[DFT-r2SCAN] thortveitite-type In2Si2O7, temperature: 300: phonon thermal conductivity along the c axis at 300 K from r2SCAN Boltzmann transport calculations = 10.67 W/m-K
[DFT-r2SCAN] tetragonal Cd4SeS3 (I-42m, No. 121), temperature: 300, grain: 50: phonon thermal conductivity along the c axis at 300 K from r2SCAN Boltzmann transport calculations = 8.66 W/m-K, r2SCAN lattice thermal conductivity for 50 nm grains normalized to the bulk value at 300 K = 30 %
[r²SCAN+rVV10] orthorhombic ZnSiS3 (C2221, No. 20), temperature: 300: phonon thermal conductivity along the c axis at 300 K from r2SCAN Boltzmann transport calculations = 11.63 W/m-K
[DFT-r2SCAN] kyanite-type Al2GeO5 (P-1), temperature: 300: phonon thermal conductivity along the c axis at 300 K from r2SCAN Boltzmann transport calculations = 22.81 W/m-K
[r²SCAN+rVV10] cubic Sn3Ge4Si (P-43m, No. 215), temperature: 300: phonon thermal conductivity along the c axis at 300 K from r2SCAN Boltzmann transport calculations = 26.42 W/m-K
[r²SCAN+rVV10] monoclinic Be9Si3N10 (Pm, No. 6), temperature: 300: phonon thermal conductivity along the c axis at 300 K from r2SCAN Boltzmann transport calculations = 15.30 W/m-K
[DFT-r2SCAN] melilite-type Be2La2GeO7, temperature: 300: phonon thermal conductivity along the c axis at 300 K from r2SCAN Boltzmann transport calculations = 7.31 W/m-K
[DFT-r2SCAN] orthorhombic Zn3Si2O7 (C2221, No. 20), temperature: 300: phonon thermal conductivity along the c axis at 300 K from r2SCAN Boltzmann transport calculations = 11.74 W/m-K
[DFT-r2SCAN] LaTaO4 (P21/c), temperature: 300: phonon thermal conductivity along the c axis at 300 K from r2SCAN Boltzmann transport calculations = 3.18 W/m-K
[r²SCAN+rVV10] hexagonal BHS (P63mc, No. 186), temperature: 300, grain: 20: phonon thermal conductivity along the c axis at 300 K from r2SCAN Boltzmann transport calculations = 2.23 W/m-K
[DFT-r2SCAN] trigonal W2Ta2Ba3Rb2O15 (P-3m1, No. 164), temperature: 300: phonon thermal conductivity along the c axis at 300 K from r2SCAN Boltzmann transport calculations = 0.92 W/m-K
[r²SCAN+rVV10] rhombohedral BiAl2Sb (R3m, No. 160), temperature: 300: phonon thermal conductivity along the c axis at 300 K from r2SCAN Boltzmann transport calculations = 18.39 W/m-K